Simulation summary

Formula	System	Method	Remark	Result
gas-phase dissociative electron attachment e⁻ + Ti(NMe2)2(OH) → Ti(NMe2)2 + OH⁻	-	PBE0-D3(BJ)//ωB97X-D3(BJ)	not checked against measurements	thermochemical threshold at 0 K 3.52 eV
Pt(111) at a terrace loading of 0.9 Cl/nm²	etch step *Pt + *Cl → PtCl(g) (the Pt is an adatom, and takes Cl from the terrace), simulation cell with a 1.07 nm² cross-section parallel to the surface	rev-vdW-DF2//r2SCAN+rVV10	not checked against measurements; its electronic state is in doubt	reaction energy with the adsorbed products as the final state -0.45 eV; reaction energy, final state the adsorbed product in its most stable form found -0.68 eV
amorphous oxide of In and Zn in the atomic ratio 1:1	In atom (bonded to 6 O; 3.64 Å from the defect) at an O vacancy holding one H (charge +1; as H on metal; the missing O was bonded to 1 In and 3 Zn; nearest metals Zn at 1.9 Å, Zn at 2.0 Å, Zn at 2.1 Å, Zn at 2.7 Å and In at 3.0 Å)	DFT-r2SCAN	not checked against measurements; a learned potential made the glass; includes a lasting rearrangement of the glass; without the cell's charged background, about 0.2 eV higher per unit of positive charge; with the core hole its sign may differ	initial-state ΔBE(In 1s) vs. the In mean in the defect-free film -0.27 eV; In 1s binding energy shift in the initial-state approximation, relative to the same atom without the defect -0.18 eV
AlN(10-10) with NH2 and H coadsorbed one per site on all first-layer Al and N atoms respectively	band of the C-H stretch of CH2 bonded to C and N (the 2nd highest in wavenumber of 3 such; one mode per cell) at the reacting site after the step N-H* + Hf(NEtMe)4 → N-Hf(NEtMe)3* + HNEtMe, cell covering 0.9 square nanometres	rev-vdW-DF2	not checked against measurements; the product may have lower forms	IR band intensity per simulation cell (electric field along the surface normal) 13 km/mol